RuO4 on partially silylated alpha-cristobalite SiO2(101) with 2.4 OSiMe3 and 2.4 OH per nm², coverage 0.61 per nm², intact
functional: r²SCAN+rVV10
remark: one of several forms of this termination; at best metastable, as a reacted form is lower in r2SCAN+rVV10
min. d(H···O), H-bond with surface O-H as the donor: 2.06 Å
largest-magnitude change in Ru-O bond length on adsorption (signed): 0.007 Å